Simulation summary

We ran r2SCAN meta-GGA on intermetallic Cs₃SrPtBi in Pmn2₁ and found that its calculated band gap is 1.20 eV.

When ZnGa2O2 in Pnnm is calculated with HSE06 hybrid DFT, the calculated band gap is 0.38 eV.

When copper indium silicide (CuIn₃Si₂) in Cmcm is calculated with r2SCAN meta-GGA, the calculated band gap is 0.00 eV.

We ran HSE06 hybrid DFT on bismuth indium oxide (Bi₃InO₆) in R3̄ and found that its calculated band gap is 3.38 eV.